When the reaction Si-H + CH3OH → Si-OCH3 + H2 of one molecule with one Si-H bond in amorphous silicon nitride with 20 at.% incorporated H (SiN:H, simulated as Si44N62H26) (at one 1.47 Å bond picked for a low transition state, with the attacked Si bonded to 1 H and 3 N, and the leaving H to 1 Si) is calculated with r²SCAN+rVV10 (remark: not checked against measurements; the glass is a bond-switching model), the energy of the unreacted molecule adjacent to the bond vs. the isolated molecule and guest-free glass is -0.93 eV.
We ran PBE0-D3(BJ) on r²SCAN+rVV10 geometries on the reaction Si-O + H2 → Si-H + H-O of one molecule with one Si-O bond in non-crystalline SiO2 with 1 mol of OH per 6 mol of Si (simulation cell Si36O75H6) (at one 1.61 Å bond picked as typical, with the attacked Si bonded to 4 O, and the leaving O to 2 Si at an angle of 134° to the bond) (remark: not checked against measurements; the glass is a bond-switching model) and found that its energy of the unreacted molecule adjacent to the bond vs. the isolated molecule and guest-free glass is -0.12 eV.
We ran r²SCAN+rVV10 on the reaction P-O + HF → P-F + H-O of one molecule with one P-O bond in phosphosilicate glass with one P to eight Si (modelled as Si32P4O74) (at one 1.59 Å bond picked for a low product, with the attacked P bonded to 4 O, and the leaving O to 2 P at an angle of 132° to the bond) (remark: not checked against measurements; the glass is a bond-switching model) and found that its energy of the unreacted molecule adjacent to the bond vs. the isolated molecule and guest-free glass is -0.76 eV.
We ran r²SCAN on r²SCAN+rVV10 geometries on the reaction Si-F + H2O → Si-OH + HF of one molecule with one Si-F bond in Si36F8O68 model of FSG (SiOF) containing 7 atom % F (at one 1.58 Å bond picked as typical, with the attacked Si bonded to F at 1.58, O at 1.60, O at 1.61 and O at 1.61 Å, and the leaving F to 1 Si) (remark: not checked against measurements; the glass is a bond-switching model) and found that its energy of the unreacted molecule adjacent to the bond vs. the isolated molecule and guest-free glass is 0.13 eV.
When the reaction Si-CH3 + HF → Si-F + CH4 of one molecule with one Si-CH3 bond in organosilicate glass (SiCOH) with CH3/Si = 1 (Si22C22O33H66 model) (at one 1.84 Å bond picked as typical, with the attacked Si bonded to 3 O and 1 C, and the leaving C to 3 H and 1 Si at angles of 110°, 111° and 113° to the bond) is calculated with r²SCAN on r²SCAN+rVV10 geometries (remark: not checked against measurements; the glass is a bond-switching model), the energy of the unreacted molecule adjacent to the bond vs. the isolated molecule and guest-free glass is -0.42 eV.
We ran r²SCAN+rVV10 on the reaction Si-O + NH3 → Si-NH2 + H-O of one molecule with one Si-O bond in amorphous SiO2 (at one 1.63 Å bond picked for a low transition state, with the attacked Si bonded to 4 O, and the leaving O to 2 Si at an angle of 143° to the bond) (remark: not checked against measurements; a learned potential made the glass; other bonds change too) and found that its energy of the unreacted molecule adjacent to the bond vs. the isolated molecule and guest-free glass is -0.62 eV.
When the reaction Nb-O + H2O → Nb-OH + H-O of one molecule with one Nb-O bond in amorphous Nb2O5 (at one 1.91 Å bond picked as typical, with the attacked Nb bonded to 5 O, and the leaving O to 2 Nb at an angle of 151° to the bond) is calculated with PBE0-D3(BJ) on r²SCAN+rVV10 geometries (remark: not checked against measurements; a learned potential made the glass; other bonds change too; the search is unsure in glasses with a metal), the energy of the unreacted molecule adjacent to the bond vs. the isolated molecule and guest-free glass is -0.83 eV.
When the reaction Si-O + NH3 → Si-NH2 + H-O of one molecule with one Si-O bond in SiOCN glass (H atomic fraction 11%, model stoichiometry Si40O40N18C10H14) (at one 1.68 Å bond picked for a low transition state, with the attacked Si bonded to 2 O, 1 N and 1 C, and the leaving O to 2 Si at an angle of 153° to the bond) is calculated with rev-vdW-DF2 on r²SCAN+rVV10 geometries (remark: not checked against measurements; the glass is a bond-switching model; other bonds change too), the energy of the unreacted molecule adjacent to the bond vs. the isolated molecule and guest-free glass is -0.28 eV.
When the reaction Si-N + HCl → Si-Cl + H-N of one molecule with one Si-N bond in a-SiCN:H (39 at.% H, Si36N22C28H54) (at one 1.77 Å bond picked as typical, with the attacked Si bonded to 3 N and 1 C, and the leaving N to 3 Si at angles of 118° and 122° to the bond) is calculated with rev-vdW-DF2 on r²SCAN+rVV10 geometries (remark: not checked against measurements; the glass is a bond-switching model; the molecule is no longer intact at the start), the energy of the unreacted molecule adjacent to the bond vs. the isolated molecule and guest-free glass is -0.49 eV.
We ran r²SCAN+rVV10 on the reaction Si-O + H2O → Si-OH + H-O of one molecule with one Si-O bond in OSG (SiCOH) with two methyl groups per three Si atoms (modeled as Si27C18O45H54) (at one 1.64 Å bond picked for a low product, with the attacked Si bonded to 3 O and 1 C, and the leaving O to 2 Si at an angle of 140° to the bond) (remark: not checked against measurements; the glass is a bond-switching model) and found that its energy of the unreacted molecule adjacent to the bond vs. the isolated molecule and guest-free glass is -0.40 eV.
We ran rev-vdW-DF2 on r²SCAN+rVV10 geometries on the reaction B-O + H2 → B-H + H-O of one molecule with one B-O bond in borophosphosilicate glass (Si28B6P4O75, B:P:Si = 3:2:14) (at one 1.36 Å bond picked for a low product, with the attacked B bonded to 3 O, and the leaving O to 1 B and 1 Si at an angle of 149° to the bond) (remark: not checked against measurements; the glass is a bond-switching model) and found that its energy of the unreacted molecule adjacent to the bond vs. the isolated molecule and guest-free glass is -0.09 eV.
When the reaction Si-C + HF → Si-F + H-C of one molecule with one Si-C bond in hydrogenated amorphous silicon carbonitride (SiCN:H) with 21% H (modelled as Si46N32C26H28) (at one 2.03 Å bond picked for a low transition state, with the attacked Si bonded to 2 N and 2 C, and the leaving C to 4 Si at angles of 112°, 121° and 131° to the bond) is calculated with r²SCAN+rVV10 (remark: not checked against measurements; the glass is a bond-switching model; this glass's gap and easiest reactions may be those of defects), the energy of the unreacted molecule adjacent to the bond vs. the isolated molecule and guest-free glass is -0.14 eV.
We ran rev-vdW-DF2 on r²SCAN+rVV10 geometries on the reaction Hf-O + H2O → Hf-OH + H-O of one molecule with one Hf-O bond in vitreous Hf2Si2O5N2 (at one 2.11 Å bond picked as typical, with the attacked Hf bonded to 4 O and 2 N, and the leaving O to 1 Si and 2 Hf at angles of 97° and 100° to the bond) (remark: not checked against measurements; a learned potential made the glass; other bonds change too; the search is unsure in glasses with a metal) and found that its energy of the unreacted molecule adjacent to the bond vs. the isolated molecule and guest-free glass is -0.32 eV.
We ran r²SCAN+rVV10 on the reaction Si-N + H2O → Si-OH + H-N of one molecule with one Si-N bond in amorphous silicon nitride with excess silicon and 13 at.% incorporated H (SiN:H, simulated as Si52N56H16) (at one 1.78 Å bond picked for a low transition state, with the attacked Si bonded to 3 N and 1 Si, and the leaving N to 3 Si at angles of 103° and 113° to the bond) (remark: not checked against measurements; the glass is a bond-switching model) and found that its energy of the unreacted molecule adjacent to the bond vs. the isolated molecule and guest-free glass is -0.63 eV.
We ran rev-vdW-DF2 on r²SCAN+rVV10 geometries on the reaction Si-Si + H2O → Si-OH + H-Si of one molecule with one Si-Si bond in hydrogenated amorphous silicon carbide (a-SiC:H, 42 at.% H, Si40C44H60 cell) (at one 2.4 Å bond picked for a low transition state, with the attacked Si bonded to 3 C and 1 Si, and the leaving Si to 3 C and 1 Si at angles of 96°, 101° and 118° to the bond) (remark: not checked against measurements; the glass is a bond-switching model) and found that its energy of the unreacted molecule adjacent to the bond vs. the isolated molecule and guest-free glass is -0.38 eV.
We ran r²SCAN on r²SCAN+rVV10 geometries on the reaction Hf-O + NH3 → Hf-NH2 + H-O of one molecule with one Hf-O bond in vitreous HfO2 (at one 2.04 Å bond picked as typical, with the attacked Hf bonded to 6 O, and the leaving O to 3 Hf at angles of 103° and 140° to the bond) (remark: not checked against measurements; a learned potential made the glass; other bonds change too; the search is unsure in glasses with a metal; counted from a lower form of the glass) and found that its energy of the unreacted molecule adjacent to the bond vs. the isolated molecule and guest-free glass is 0.63 eV.
When the reaction Ta-O + HF → Ta-F + H-O of one molecule with one Ta-O bond in vitreous Ta2O5 (at one 2.07 Å bond picked as typical, with the attacked Ta bonded to 6 O, and the leaving O to 3 Ta at angles of 106° and 106° to the bond) is calculated with r²SCAN+rVV10 (remark: not checked against measurements; a learned potential made the glass; the search is unsure in glasses with a metal), the energy of the unreacted molecule adjacent to the bond vs. the isolated molecule and guest-free glass is -0.29 eV.
We ran PBE0-D3(BJ) on r²SCAN+rVV10 geometries on the reaction Si-O + H2 → Si-H + H-O of one molecule with one Si-O bond in amorphous organosilicate dielectric (SiCOH) averaging 0.33 methyl groups per silicon atom (simulated as Si30C10O55H30) (at one 1.63 Å bond picked for a low product, with the attacked Si bonded to 3 O and 1 C, and the leaving O to 2 Si at an angle of 145° to the bond) (remark: not checked against measurements; the glass is a bond-switching model) and found that its energy of the unreacted molecule adjacent to the bond vs. the isolated molecule and guest-free glass is -0.08 eV.
We ran PBE0-D3(BJ) on r²SCAN+rVV10 geometries on the reaction Si-O + HF → Si-F + H-O of one molecule with one Si-O bond in amorphous Si4O5N2 (at one 1.64 Å bond picked for a low transition state, with the attacked Si bonded to 3 O and 1 N, and the leaving O to 2 Si at an angle of 94° to the bond) (remark: not checked against measurements; a learned potential made the glass) and found that its energy of the unreacted molecule adjacent to the bond vs. the isolated molecule and guest-free glass is -0.46 eV.
We ran r²SCAN+rVV10 on the reaction Si-O + H2O → Si-OH + H-O of one molecule with one Si-O bond in vitreous Na2Si2O5 (at one 1.67 Å bond picked for a low product, with the attacked Si bonded to 4 O, and the leaving O to 2 Si and 1 Na at angles of 92° and 150° to the bond) (remark: not checked against measurements; a learned potential made the glass; other bonds change too; the search is unsure in glasses with a metal) and found that its energy of the unreacted molecule adjacent to the bond vs. the isolated molecule and guest-free glass is -0.22 eV.
We ran r²SCAN on r²SCAN+rVV10 geometries on the reaction Si-N + HF → Si-F + H-N of one molecule with one Si-N bond in SiBCN glass (H atomic fraction 8%, model stoichiometry Si28B24N54C8H10) (at one 1.83 Å bond picked for a low product, with the attacked Si bonded to 3 N and 1 C, and the leaving N to 1 B and 2 Si at angles of 97° and 127° to the bond) (remark: not checked against measurements; the glass is a bond-switching model; this glass's gap and easiest reactions may be those of defects) and found that its energy of the unreacted molecule adjacent to the bond vs. the isolated molecule and guest-free glass is -0.21 eV.
When the reaction As-As + H2O → As-OH + H-As of one molecule with one As-As bond in vitreous As2Se3 (at one 2.52 Å bond picked for a low transition state, with the attacked As bonded to 2 Se and 1 As, and the leaving As to 2 Se and 1 As at angles of 86° and 96° to the bond) is calculated with r²SCAN on r²SCAN+rVV10 geometries (remark: not checked against measurements; a learned potential made the glass; includes a lasting rearrangement of the glass), the energy of the unreacted molecule adjacent to the bond vs. the isolated molecule and guest-free glass is 0.70 eV.
We ran rev-vdW-DF2 on r²SCAN+rVV10 geometries on the reaction Zr-O + NH3 → Zr-NH2 + H-O of one molecule with one Zr-O bond in vitreous ZrO2 (at one 2.18 Å bond picked for a low product, with the attacked Zr bonded to 6 O, and the leaving O to 4 Zr at angles of 100°, 103° and 106° to the bond) (remark: not checked against measurements; a learned potential made the glass; other bonds change too; the search is unsure in glasses with a metal) and found that its energy of the unreacted molecule adjacent to the bond vs. the isolated molecule and guest-free glass is 0.01 eV.
We ran r²SCAN on r²SCAN+rVV10 geometries on the reaction Si-O + H2O → Si-OH + H-O of one molecule with one Si-O bond in vitreous Al2SiO5 (at one 1.6 Å bond picked as typical, with the attacked Si bonded to 4 O, and the leaving O to 2 Si at an angle of 137° to the bond) (remark: not checked against measurements; a learned potential made the glass; other bonds change too; the search is unsure in glasses with a metal) and found that its energy of the unreacted molecule adjacent to the bond vs. the isolated molecule and guest-free glass is -0.43 eV.